Computed values

am-HfO₂ with a surface OH concentration of 6.7 per nm², C atom (in a molecule with no bond to the surface; bonded to H, N and C; one of 2 alike) of intact adsorbed pyrrole, adsorbate coverage of 0.84 per nm² | r2SCAN on r2SCAN+rVV10 geometries (remark: one small patch, and a learned potential made the glass) | net Bader charge of the carbon atom in the ground state: 0.27 e | C Bader charge (core-hole state, incl. hole charge): -0.76 e | Bader electron gain ΔN of the adsorbate in response to core ionization (overestimates the transferred charge): 0.12 | range (max − min) of C 1s shifts over like atoms in the initial-state approximation: 0.13 eV